Computed values

According to OFR2, a calcium dopant on a strontium site in AlSr2BaO4F (space group #140) (1 in 8) (remark: doubtful: it includes the strain energy of another functional's geometry) has a substitutional energy of -0.05 eV.
Experiment gives ZrW2 (Cu2Mg type, Fd-3m) a density of 14.31 g/cm³. According to DFT (r2SCAN), ZrW2 intermetallic (space group #194) has a crystal density of 13.70 g cm⁻³, an average nearest-neighbour interatomic distance of 2.822 angstrom, a lattice parameter along the a axis of 5.429 angstrom, a c-axis lattice parameter of 8.713 angstrom and an avg. distance from Zr to its 16 NNs of 3.198 angstrom.
According to hybrid DFT (HSE06), the (110) facet of V2Ir3Al intermetallic (space group #123) (3.9 Å film) has a calculated VBM–CBM gap of 0.00 eV.
At the DFT (PBEsol) level, the (101) facet of PdNiSn4 intermetallic (space group #123) (14.6 Å film) shows an electron work function of 4.23 eV.
At the DFT (PBEsol) level, a niobium dopant on a zirconium site in Hf2Zr2Al3 intermetallic (space group #191) (1 in 12) shows a substitutional energy of 0.71 eV.
At the DFT (PBEsol) level, a cadmium dopant on an iron site (next to 8 Fe) in D03 Fe3Ge (1 in 24) shows a substitutional energy of 2.37 eV.
According to OFR2, Se substituting for I in Ba2AgO6I (space group R-3) (1 in 4) (remark: doubtful) has a total spin moment per cell of 0.000 Bohr magnetons and a largest single-site spin moment (m_max) of 0.000 Bohr magnetons.
According to DFT (r2SCAN), Pd3Pt2Ag3 intermetallic (space group #38) has a crystal density of 13.62 g cm⁻³, an average nearest-neighbour interatomic distance of 2.755 angstrom, a lattice parameter along the a axis of 2.786 angstrom, a unit cell dimension b of 15.90 angstrom, a c-axis lattice parameter of 5.688 angstrom and an avg. distance from Pt to its 12 NNs of 2.806 angstrom.
According to HISS, scandium nitride (Sc6N5) (space group #12) has a N(E) within ~0.4 eV of EF of 0.176 states/eV per atom.
According to DFT (PBEsol), the (100) facet of calcium peroxide (space group #33) (3.5 Å film) has a CBM depth below vacuum of 2.39 eV.
At the DFT (PBEsol) level, yttrium silver silicide (YAgSi) (space group #62) shows a cell volume per atom of 19.3 A^3/atom.
At the SOGGA level, the (10-10) facet of Mg2K2Si2O7 (space group #162) (13.2 Å film) shows a CBM depth below vacuum of 0.77 eV.
At the PET-OMAD-S (machine-learned potential) level, a zirconium dopant on a scandium site in BaSc2Pt2 intermetallic (space group #139) (1 in 10) shows a substitutional energy of 0.42 eV.
At the hybrid DFT (HSE06) level, a neutral Rh-on-Y antisite in YRhZn (space group P31m) (27-atom cell) shows a N(E) within ~0.4 eV of EF of 0.360 states/eV per atom.
At the vdW-DF level, Hf substituting for Zr in ZrNi2Al5 (space group C2/m) (1 in 4) (remark: doubtful) shows a N(E) within ~0.4 eV of EF of 0.301 states/eV per atom.
According to DFT (PBEsol), the (10-10) facet of CoV intermetallic (space group #194) (8.1 Å film) has a magnetic moment of 0.31 μB/atom.
According to hybrid DFT (HSE06), a tungsten dopant on a titanium site in ordered Hf0.5Ti0.5CuGe2 (space group #99) (1 in 4) has a substitutional energy of 1.54 eV.
At the hybrid DFT (HSE06) level, rubidium tin trichloride (space group #11) shows a minimum nearest-neighbour distance of 2.501 angstrom.
At the DFT (PBEsol) level, the (001) facet of scheelite-type calcium molybdate (5.7 Å film) shows a surface energy per unit area of 0.44 J/m2.
According to DFT (r2SCAN), a neutral oxygen vacancy defect (next to 2 Sc) in barium scandium tungsten oxide (Ba3Sc2WO9) (space group #164) (30-atom cell) has a largest single-site spin moment (m_max) of 0.244 Bohr magnetons.
According to DFT (r2SCAN), a neutral F interstitial in InMnVF6 (space group P312) (27-atom cell) has a total spin moment per cell of 20 Bohr magnetons and a largest single-site spin moment (m_max) of 4.403 Bohr magnetons.
According to r²SCAN+D3(BJ)-ATM, aluminum vanadium oxide (Al2VO5) (space group #63) (remark: doubtful: the gap is so narrow that the bands may be crossed or inverted) has a calculated VBM–CBM gap of 0.07 eV.
According to PBEsol+DMFT, Sc2Mn3Fe (space group P63/mmc) has a largest screened d-shell local moment in the paramagnetic phase of 0.802 Bohr magnetons and a largest instantaneous d-shell moment m_inst of 2.241 Bohr magnetons.
According to WC, Ru7Ni3 (space group P-6m2) has a N(E) within ~0.4 eV of EF of 1.138 states/eV per atom, a spin polarization near the Fermi level of -17.36 % and a largest single-site spin moment (m_max) of 0.537 Bohr magnetons.